{"compound": "HfZrGe2O8", "space_group": "I-4m2", "system": "neutral Ge vacancy (site 2 of 2), 36-atom cell", "method": "DFT (PBEsol)", "mean outward shift of the defect site's first shell of neighbours [Å]": 0.060, "largest shift of a host atom [Å]": 0.122}
{"compound": "Al3InSb2Bi2", "space_group": "Fmm2", "method": "optB88-vdW", "remark": "doubtful: the cell and its end members may not have kept one structure", "energy of mixing from In2SbBi and Al2SbBi in the P4mm structure [meV/atom]": 24.97}
{"compound": "rhenium ditelluride", "space_group": "Pa-3", "method": "optB86b-vdW", "remark": "doubtful", "density of states within about 0.4 eV of the Fermi level [states/eV per atom]": 1.007}
{"compound": "(0001)-oriented ScInO3 surface", "space_group": "R-3", "system": "9.5 Å film", "method": "hybrid DFT (HSE06)", "electron affinity [eV]": 2.71}
{"compound": "(010)-oriented ordered Sb2Se0.5Te2.5 surface", "space_group": "C2/m", "system": "6.3 Å film", "method": "DFT (r2SCAN)", "work function [eV]": 4.89}
{"compound": "w-boron nitride", "space_group": "P63mc", "system": "substitutional sulfur impurity at the nitrogen site, 1 in 36", "method": "DFT (PBEsol)", "remark": "doubtful: it includes the strain energy of another functional's geometry", "substitution energy [eV]": 8.50}
{"compound": "LiBiCl2Br2", "space_group": "Cmmm", "system": "free-standing 2D crystal, 3 layers", "method": "PBE+D3(BJ)", "ionization energy [eV]": 6.77}
{"compound": "Ti2VMoN2", "space_group": "Imm2", "system": "(100) surface, 4.0 Å film", "method": "DFT (PBEsol)", "work function [eV]": 3.57}
{"compound": "HfCoNiSi2", "space_group": "C2/m", "method": "WC", "volume [Å³ per atom]": 13.2}
{"compound": "TiSnS4", "space_group": "P2/m", "system": "free-standing 2D crystal, 1 layer", "method": "PBE+D3(BJ)", "electron affinity [eV]": 6.30}
{"compound": "Sc2YAlO6", "space_group": "Cm", "system": "neutral yttrium-on-scandium antisite (site 1 of 2), 30-atom cell", "method": "DFT (PBEsol)", "mean outward shift of the defect site's first shell of neighbours [Å]": 0.089, "largest shift of a host atom [Å]": 0.203}
{"compound": "CoSn2", "space_group": "I4/mcm", "system": "(101) surface, 4.2 Å film", "method": "DFT (PBE)", "mean distance to the nearest neighbour [Å]": 2.634, "distance between the film's outermost nuclei [Å]": 2.808, "shortest distance between two atoms [Å]": 2.624}
{"compound": "Ca2Au2Pb", "space_group": "P4/mbm", "system": "substitutional bismuth impurity at the lead site, 1 in 6", "method": "rSCAN", "remark": "doubtful: it includes the strain energy of another functional's geometry", "substitution energy [eV]": -0.38}
{"compound": "ordered Ge1.5Si1.5N4", "space_group": "Cc", "system": "neutral missing nitrogen atom (site 8 of 8), 28-atom cell", "method": "DFT (PBE)", "remark": "doubtful", "net spin moment of the cell [μB]": 0.500, "largest spin moment on one atom [μB]": 0.042}
{"compound": "(010)-oriented Al3PAsSb surface", "space_group": "Cm", "system": "6.1 Å film", "method": "DFT (r2SCAN)", "electron affinity [eV]": 5.10}
{"compound": "(001)-oriented PdNi surface", "space_group": "Pmmn", "system": "10.8 Å film", "method": "vdW-DF-cx", "work function [eV]": 4.60}
{"compound": "(010)-oriented W3Ge2Si4 surface", "space_group": "Fmm2", "system": "6.9 Å film", "method": "DFT (PBEsol)", "work function [eV]": 4.48}
{"compound": "yttrium oxyiodide", "space_group": "P4/nmm", "system": "free-standing 2D crystal, 1 layer", "method": "DFT (LDA)", "electron affinity [eV]": 3.08}
{"compound": "(11-20)-oriented Pb3CdTe4 surface", "space_group": "R-3m", "system": "11.2 Å film", "method": "DFT (PBE)", "ionization energy [eV]": 4.31}
{"compound": "ordered SnS1.5Se0.5", "space_group": "Ima2", "system": "substitutional bismuth impurity at the selenium site, 1 in 4", "method": "DFT (PBE)", "lattice constant a [Å]": 7.582, "lattice constant b [Å]": 10.85, "lattice constant c [Å]": 7.427, "mean distance from the doped site to its 3 nearest neighbours [Å]": 3.092, "change in volume per atom [%]": 0.821}
{"compound": "ordered W0.25Mo0.75Se0.25Te1.75", "space_group": "P3m1", "method": "HSE06@PBE", "calculated widest gap near the Fermi level [eV]": 0.811, "calculated gap between filled and empty levels [eV]": 0.811}
{"compound": "BaSr2Hg3", "space_group": "P-3m1", "method": "DFT (PBEsol)", "volume [Å³ per atom]": 31.6}
{"compound": "(10-10)-oriented AuCuSb2 surface", "space_group": "P-3m1", "system": "3.7 Å film", "method": "DFT (PBE)", "remark": "doubtful: it includes the strain energy of another functional's geometry", "surface energy [J/m²]": 0.24}
{"compound": "(11-20)-oriented RhCo surface", "space_group": "R-3m", "system": "7.8 Å film", "method": "DFT (PBEsol)", "surface energy [J/m²]": 2.62}